[r2SCAN on HSE06 geometries] beta-gallium oxide [No. 12], Li-Zr pair (Li(Ga)–Zr(Ga)), charge 0, spin 1/2, on the Ga site with 4 O at a mean 1.84 Å and the Ga site with 6 O at a mean 2.00 Å, about C1 symmetry, nucleus: Li with 4 O at 1.86 to 1.94 Å, part of the defect, 1.94 Å from the atom with the most spin: isotropic ⁷Li hyperfine coupling a = -2.57 MHz, axial ⁷Li hyperfine coupling b (A∥ = a + 2b) = 2.55 MHz, quadrupole coupling eQVzz/h of ⁷Li = -0.14 MHz, net spin on the atom (in its Voronoi cell) = -0.004 electrons